DFT results

| Crystal | Symmetry | Functional | Remark | ΔE_mix vs. Immm BaPb4Te5 and Immm BaPb4S5 [meV/atom] |
|---|---|---|---|---|
| orthorhombic BaPb4STe4 | #71 | MS1 | doubtful: it includes the strain energy of another functional's geometry | 8.548 |